Simulation summary

r²SCAN+rVV10 predicts that a bilayer of boron phosphide on MoSSe (S-Mo-Se from the bottom) sliding from AbA Bc to AbA Ca stacking (sites lettered from the bottom, anions in capitals, strained to a common lattice) (remark: not checked against measurements) has a lattice constant of 3.216 Å, a biaxial strain of the MoSSe (S-Mo-Se from the bottom) layer of -0.62 %, a magnitude of the electrostatic potential step across a lone MoSSe layer on this lattice of 0.747 V, a biaxial strain of the boron phosphide layer of 0.53 % and an interlayer binding energy (in AbA Bc stacking) of 20.24 meV/Å².

rev-vdW-DF2 gives an antiparallel bilayer of WGe2N4 sliding from AbBcBbA BaAcAaB to AbBcBbA CbBaBbC stacking (sites lettered from the bottom, anions in capitals) (remark: not checked against measurements) a lattice constant (fixed at the lone layer's) of 3.012 Å and a peak interlayer shear stress (out of AbBcBbA BaAcAaB stacking) of 1085 MPa.

LDA gives 6L WS2 stacked AbA CaC AbA CaC AbA BcB (sites lettered from the bottom, anions in capitals) (remark: not checked against measurements) a lattice constant (fixed at the lone layer's) of 3.131 Å, an electrostatic potential step (vacuum above minus below) of -79.1 mV and an out-of-plane 2D polarization (positive upward) of -0.700 pC/m.

LDA gives a bilayer of WSSe (S-W-Se from the bottom) on WSSe (Se-W-S from the bottom) sliding from AbA BcB to AbA CaC stacking (under a vertical pressure of 1 GPa, sites lettered from the bottom, anions in capitals) (remark: not checked against measurements) a lattice constant (fixed at the lone layer's) of 3.191 Å, a change in the electrostatic potential step (vacuum above minus below) of 229.7 mV, a switchable 2D polarization (half the magnitude of the change in the vertical dipole per area) of 1.017 pC/m, a sliding barrier of 26.57 meV per unit cell, a sliding barrier per area of 3.013 meV/Å² and a peak interlayer shear stress of 833 MPa.

optB86b-vdW predicts that an antiparallel CdI2-type CaBr2 bilayer sliding from AbC AcB to AbC BaC stacking (sites lettered from the bottom, anions in capitals) (remark: not checked against measurements) has a lattice constant (fixed at the lone layer's) of 4.204 Å, a change in the electrostatic potential step (vacuum above minus below) of 68.3 mV, a switchable 2D polarization (half the magnitude of the change in the vertical dipole per area) of 0.302 pC/m, a 2D elastic constant C11 of one layer of 23.2 N/m and a 2D elastic constant C12 of one layer of 4.5 N/m.

rev-vdW-DF2 predicts that the PtSSe/HfS2 heterobilayer (PtSSe on top, ordered Se-Pt-S from the bottom) under interlayer sliding from AbC AbC to AbC BcA stacking (sites lettered from the bottom, anions in capitals, strained to a common lattice) (remark: not checked against measurements) has a lattice constant of 3.622 Å, a change in the electrostatic potential step (vacuum above minus below) of 44.6 mV and a switchable 2D polarization (half the magnitude of the change in the vertical dipole per area) of 0.198 pC/m.

optB86b-vdW predicts that an antiparallel bilayer of GaSe-type AlS on GaS sliding from AbbA BaaB to AbbA CbbC stacking (sites lettered from the bottom, anions in capitals, strained to a common lattice) (remark: not checked against measurements) has a lattice constant of 3.577 Å, a change in the electrostatic potential step (vacuum above minus below) of 25.1 mV, a switchable 2D polarization (half the magnitude of the change in the vertical dipole per area) of 0.111 pC/m and a peak interlayer shear stress (out of AbbA BaaB stacking) of 274 MPa.

r²SCAN+rVV10 gives 1L-In2Te3 (α-In2Se3 type) (relaxed from a polar start, fourfold metal below and sixfold above) a lattice constant of 4.327 Å.